DFT results

crystal, space group, functional, bulk modulus [GPa]
InAl2Sb3, Cc, r²SCAN+rVV10, 54
Ni3Pt, Pmmm, r²SCAN, 223